Calculations on MgNiGa (P-62m) with GGA-PBEsol yield a DOS near E_F (about ±0.4 eV) of 0.488 states/eV per atom. Calculations on neutral Va_Mg (next to 1 Hf, 5 Mg and 8 Ni) in Mg3HfNi4 (P4/mmm) (32-atom cell) with r2SCAN+SOC yield a DOS near E_F (about ±0.4 eV) of 0.585 states/eV per atom.